{"formula": "BaSrSbI", "sg": "R3m", "xc": "r2SCAN meta-GGA", "computed band gap [eV]": 1.41}
{"formula": "Cd3ZnSe4", "sg": "Amm2, no. 38", "case": "shear strain of +2.4% between the [010] and [100] directions", "xc": "DFT (PBEsol)", "remark": "without LO-TO splitting", "highest-frequency Γ mode without LO–TO splitting [1/cm]": 195}
{"formula": "CuZnIn", "sg": "F-43m", "case": "on the lattice of PtZnIn", "xc": "DFT-LDA", "N(E) within ~0.2 eV of EF [states/eV per atom]": 0.342, "avg. Fermi velocity vF [10⁵ m/s]": 12.40}
{"formula": "VSiSb", "sg": "P4/nmm, no. 129", "xc": "r2SCAN meta-GGA", "remark": "doubtful", "electron-phonon resistivity at 300 K [micro-ohm cm]": 20.8}
{"formula": "Co2Fe3", "sg": "C2/m", "case": "+2.4% biaxial strain in the (001) plane, other dimensions held", "xc": "r2SCAN meta-GGA", "mean nearest-neighbour distance [angstrom]": 2.462, "distance from iron to the closest atom in its first coordination shell [angstrom]": 2.462, "maximum first-shell bond length around iron [angstrom]": 2.540}
{"formula": "BaAu2P2", "sg": "P2_1/m, no. 11", "xc": "HSE03+SOC", "volume per atom [Å³ per atom]": 21.0}
{"formula": "Ba2Sr2InGa3Al4", "sg": "I4mm, no. 107", "case": "shear strain of +3% between the [110] and [001] directions", "xc": "DFT (PBEsol)", "lowest zone-centre optic mode frequency (negative when imaginary) [1/cm]": 63.78}
{"formula": "Be2Cd2ZnHgS6", "sg": "Cm, no. 8", "xc": "vdW-DF-cx+U", "remark": "doubtful: it includes the strain energy of another functional's geometry", "mixing energy relative to BeCdHgS3 and BeCdZnS3 in the P3m1 structure [meV per atom]": -0.609}
{"formula": "Sn3Pb2Si3", "sg": "Amm2", "xc": "HSE06 hybrid DFT", "N(E) within ~0.2 eV of EF [states/eV per atom]": 0.060}
{"formula": "CsLuO2", "sg": "R-3m", "case": "on the lattice of CsLaO2", "xc": "r2SCAN meta-GGA", "mean nearest-neighbour distance [angstrom]": 2.621, "⟨d⟩ from the Lu site to its 6 NNs [angstrom]": 2.414}
{"formula": "Nb6C2ON3", "sg": "Cm, no. 8", "case": "-1.2% (001) biaxial strain", "xc": "SevenNet-l3i5 (machine-learned potential)", "remark": "without LO-TO splitting", "highest-frequency Γ mode without LO–TO splitting [1/cm]": 704}
{"formula": "WTiSi2", "sg": "P4mm, no. 99", "xc": "DFT (PBEsol)", "remark": "without LO-TO splitting", "highest-frequency Γ mode without LO–TO splitting [1/cm]": 410}
{"formula": "Si2N2O", "sg": "Cmc2_1, no. 36", "case": "+4.5% biaxial (001) strain at constant perpendicular cell length", "xc": "r2SCAN meta-GGA", "mean nearest-neighbour distance [angstrom]": 1.697, "distance from silicon to the closest atom in its first coordination shell [angstrom]": 1.665, "maximum first-shell bond length around silicon [angstrom]": 1.778}
{"formula": "WMoRuPt", "sg": "Pmmm, no. 47", "xc": "PET-MAD-S 1.6 (machine-learned potential)", "isotropic shear modulus μ (Hill approximation) [GPa]": 152.3, "E_Hill [GPa]": 388.4, "isotropic Poisson ratio (VRH)": 0.275, "polycrystalline longitudinal sound velocity [km s⁻¹]": 5.522, "polycrystalline transverse sound velocity [km s⁻¹]": 3.078, "Debye temperature ΘD from the average sound velocity [K]": 415.0}
{"formula": "TiVTa6", "sg": "P4/mmm, no. 123", "xc": "r2SCAN+SOC", "N(E) within ~0.2 eV of EF [states/eV per atom]": 1.537}
{"formula": "CoIn2", "sg": "P4/mmm", "xc": "r2SCAN meta-GGA", "lowest zone-centre optic mode frequency (negative when imaginary) [1/cm]": 80.73}
{"formula": "MoB3", "sg": "R-3m, no. 166", "case": "+0.8% (0001) biaxial strain", "xc": "HSE12s", "volume per atom [Å³ per atom]": 9.1}
{"formula": "Hf3Rh", "sg": "Fm-3m", "case": "on the lattice of Nb3Rh", "xc": "DFT (PBEsol)", "electron-phonon resistivity at 300 K [micro-ohm cm]": 21.2}
{"formula": "AgZnBi", "sg": "C2/m", "xc": "MACE-MPA-0 (machine-learned potential)", "lowest zone-centre optic mode frequency (negative when imaginary) [1/cm]": 26.70}
{"formula": "AgZnAsO4", "sg": "I-4, no. 82", "xc": "DFT (PBEsol)", "volume per atom [Å³ per atom]": 14.5}
{"formula": "GaAlNP", "sg": "P3m1", "xc": "HISS", "computed band gap [eV]": 0.56}
{"formula": "AgBSe2", "sg": "C2/c, no. 15", "xc": "DFT (PBEsol)", "B0 [GPa]": 24}
{"formula": "CsRb2Au3Sb2", "sg": "R-3m, no. 166", "case": "constrained to the CsRb2Au3As2 lattice", "xc": "DFT (PBEsol)", "remark": "doubtful", "direction-averaged optical dielectric constant": 10.61, "long-wavelength refractive index n∞ averaged over polarisation directions": 3.258}
{"formula": "BaMgGa2Al", "sg": "I-4m2, no. 119", "xc": "DFT (PBEsol)", "B0 [GPa]": 50}